Calculations on Zr2Ga (I4/mcm) with r²SCAN yield a theoretical density of 6.86 g/cm^3, an energy above the convex hull of competing phases of -13 meV per atom, a cohesion energy of 5.27 eV/atom and a density of states at the Fermi level of 0.85 per eV per atom.
With r²SCAN+rVV10, we obtain for silver antimony telluride (AgSbTe<sub>2</sub>) (R-3m, #166) a total magnetic moment per atom of 0.0 μB per atom.
With r²SCAN, we obtain for the (101) face of Ba<sub>3</sub>Lu<sub>2</sub>O<sub>6</sub> (I4/mmm, #139) a surface energy per unit area of 0.8 J m-2.
With r²SCANh, we obtain for Ba<sub>2</sub>Bi<sub>2</sub>O<sub>2</sub>Te<sub>3</sub> (C2/m, #12) a V/N of 31 Å^3/atom.
With HSE, we obtain for Sr<sub>3</sub>Si<sub>6</sub>O<sub>9</sub>N<sub>4</sub> (P3, #143) a theoretical E<sub>g</sub> (direct) of 6.12 eV and a theoretical electronic band gap E<sub>g</sub> with SOC included of 5.75 eV.
With r²SCAN, we obtain for Y<sub>11</sub>Ta<sub>5</sub>O<sub>28</sub> (C2/m, #12) a maximum magnetic moment on an individual atom of 0.12 μB and a spontaneous magnetization of 0.04 T.
With r²SCAN, we obtain for CaRhP (P2<sub>1</sub>3, #198) a bulk modulus K of 101 GPa.
With r²SCAN, we obtain for Ca<sub>2</sub>Ir<sub>3</sub>O<sub>8</sub> (R-3m, #166) a theoretical density of 7.69 g/cm^3, an energy above the convex hull of competing phases of 56 meV per atom, a cohesion energy of 5.34 eV/atom and a density of states at the Fermi level of 0.23 per eV per atom.
With r²SCAN, we obtain for Sc<sub>2</sub>SbS (P6<sub>3</sub>/mmc, #194) a theoretical density of 4.75 g/cm^3, an energy above the convex hull of competing phases of 50 meV per atom, a cohesion energy of 4.97 eV/atom and a density of states at the Fermi level of 0.57 per eV per atom.
Calculations on zircon-type yttrium arsenate (I4<sub>1</sub>/amd, #141) with r²SCAN yield a lattice thermal conductivity along the most conductive direction at 300 K (BTE, r2SCAN) of 17.98 W m-1 K-1.
Calculations on V<sub>5</sub>Ge<sub>3</sub> (I4/mcm, #140) with G0W0@r²SCAN yield an excited-electron lifetime at 2 eV from one-shot GW of 4.3 fs, a G0W0 electron inelastic mean free path at 2 eV of 0.5 nm, a G0W0 electron inelastic mean free path at 5 eV of 0.3 nm, a quasihole lifetime at 2 eV from one-shot GW of 4.5 fs and a hole IMFP at 2 eV (G0W0) of 0.69 nm.
Calculations on the (001) face of n = 3 Ruddlesden-Popper Ca<sub>4</sub>Ti<sub>3</sub>O<sub>10</sub> with r²SCAN+rVV10 yield a VBM depth below vacuum of 4.6 eV.
With Boltzmann equation in PET-OMat, on a structure that the potential relaxed and DFT didn't, with Ga's mass set to 50.9, we obtain for Ni<sub>2</sub>Ga<sub>2</sub>Ti<sub>2</sub>O<sub>9</sub> (Cc, #9) (temperature: 300, mass of: Ga, mass: 50.9) a relative coherence contribution to the lattice thermal conductivity at 300 K (BTE, machine-learned potential, mass of one element modified) of 15.49 %, a proportion of heat-carrying phonon scattering due to 4-phonon interactions at 300 K (Peierls-Boltzmann equation, machine-learning force field, one element assigned a different mass) of 5.0 %, a phonon mean free path at 50% cumulative lattice thermal conductivity at 300 K (BTE, machine-learning potential, one element's mass changed) of 24.9 nm, an a-axis lattice thermal conductivity at 300 K (BTE, machine-learned potential, atomic mass of one element modified) of 5.91 W m-1 K-1, a BTE-calculated LTC along the b axis at 300 K using a machine-learned force field with one element assigned a different mass of 5.50 W m-1 K-1 and a MLIP-based κ<sub>ph</sub> parallel to c at 300 K from the Peierls–Boltzmann equation, with one element assigned a different atomic mass of 5.27 W m-1 K-1.
With r²SCAN+U, we obtain for lithium nickel vanadate (LiNiVO<sub>4</sub>) (P4<sub>3</sub>22, #95) (remark: the magnetic order is undecided) a total magnetic moment per atom of 0.3 μB per atom.
Calculations on MgBeSn<sub>2</sub>P<sub>4</sub> (I-4, #82) with phonons at Γ and the response to a field (r²SCAN) yield an AMSET input static dielectric constant ε<sub>0</sub> of 11.5 and an effective energy of the polar optical phonons of 43 meV.
With r²SCAN+DMFT at 600 K with a fixed double counting, we obtain for Y<sub>4</sub>Co<sub>4</sub>Ga (C2/m, #12) a change in resistivity ρ on lowering the assumed scattering rate from Γ to Γ/10 of 66 %.
Calculations on ordered Ba<sub>0.5</sub>Ca<sub>0.5</sub>TiO<sub>3</sub> (Amm2, #38) with r²SCAN yield a separation ΔE between the top valence band and the next lower band at the hole band edge of 0.80 eV, a closest approach in energy of the top valence band to the next lower band around the VBM of 0.61 eV and an energy separation between the VBM and the opposite-spin valence band edge of 0.00 eV.
Calculations on Ti<sub>5</sub>Ge<sub>3</sub> (P6<sub>3</sub>/mcm, #193) with r²SCAN with the coupling to phonons yield a linear specific heat coefficient at the r2SCAN level of 11.63 mJ/(mol K²).
With r²SCAN, we obtain for Y<sub>2</sub>FeCrO<sub>6</sub> (P2<sub>1</sub>/c, #14) (remark: without scattering by spins) a phononic thermal conductivity κ<sub>ph</sub> parallel to the crystallographic a axis at 300 K from the BTE at the r2SCAN level of 5.83 W m-1 K-1, a κ<sub>lat</sub>,b (300 K, BTE, r2SCAN) of 5.93 W m-1 K-1, a c-axis lattice thermal conductivity at 300 K from the Boltzmann transport equation with r2SCAN of 6.43 W m-1 K-1, an isotopically pure average lattice thermal conductivity at 300 K (r2SCAN, BTE) of 6.03 W m-1 K-1 and a lattice thermal conductivity along the most conductive direction at 300 K (BTE, r2SCAN) of 6.45 W m-1 K-1.
Calculations on LaRhO3 (Pnma) with DD-r²SCANH with spin-orbit coupling yield a smallest vertical gap relative to the band gap E<sub>g</sub>, both from DD-r2SCANH of 0.00 eV.
Calculations on Rb<sub>2</sub>PdF<sub>6</sub> (P6<sub>3</sub>mc, #186) with r²SCAN+rVV10 yield a bulk modulus K of 29 GPa.
With r²SCAN+rVV10, we obtain for MgV8O20 (Pm) a theoretical density of 3.53 g/cm^3, an energy above the convex hull of competing phases of 45 meV per atom and a cohesion energy of 5.95 eV/atom.
With r²SCAN, we obtain for Cu<sub>2</sub>SnTe<sub>2</sub>S (Imm2, #44) a total magnetic moment per atom of 0.0 μB per atom.
With r²SCAN, we obtain for the (100) surface of CsAg3Te3 (C2/m) (remark: perhaps lowered by a distortion) a surface energy per unit area of 0.2 J m-2.
Calculations on orthorhombic CuS (Cmcm) with r²SCAN yield a theoretical density of 4.74 g/cm^3, an energy above the convex hull of competing phases of 8 meV per atom, a cohesion energy of 3.71 eV/atom and a density of states at the Fermi level of 0.28 per eV per atom. Experiment gives CuS (P63/mmc) a cohesive energy of 668 kJ/mol (heats of formation). Experiment gives CuS (covellite, P63/mmc) a density of 4.682 g/cm³ (298 K, X-ray density).
Calculations on MgMn<sub>4</sub>O<sub>8</sub> (P-1, #2) with r²SCAN+U yield a V/N of 11 Å^3/atom.
With Boltzmann equation in r²SCAN, we obtain for ZnBe<sub>3</sub>Se<sub>4</sub> (I-42m, #121) (temperature: 300) an average lattice thermal conductivity at 300 K from the Boltzmann transport equation with r2SCAN of 25.83 W m-1 K-1, a κ<sub>lat</sub> along the lowest-conductivity axis (T = 300 K, BTE, r²SCAN) of 25.34 W m-1 K-1, a ratio of κ<sub>L</sub> in the most conductive direction to that in the least conductive at 300 K (Boltzmann transport, r²SCAN) of 1.03, a r2SCAN average phonon linewidth-to-frequency ratio at 300 K of 0.5 % and a Wigner coherence term as a fraction of the total lattice thermal conductivity at 300 K (r2SCAN, Boltzmann transport) of 0.54 %.
With DD-r²SCANH with spin-orbit coupling, we obtain for BiGaO3 (Pcca) a theoretical E<sub>gap</sub> of 3.6 eV.
With Boltzmann equation in r²SCAN+rVV10, we obtain for In2Te (P-3m1) a r2SCAN Boltzmann-equation mean phonon linewidth relative to frequency at 300 K of 6.53 %.
With r²SCAN, we obtain for CaPt<sub>2</sub>Ge<sub>2</sub> (P4/nmm, #129) a ΔE<sub>f</sub> of -0.8 eV/atom.
Calculations on Hf3Ge (P42/n) with r²SCAN, for the best-conducting or the mean polarisation (remark: above a zero of ε1 at 1.13 eV that is too damped to count) yield a first plasmon energy E<sub>p</sub> (best-conducting or mean polarisation) of 18.51 eV.
Calculations on AgMgInSe<sub>3</sub> (C222<sub>1</sub>, #20) with r²SCAN+rVV10 yield an elastic shear modulus of 14 GPa and a modulus of elasticity of 38 GPa.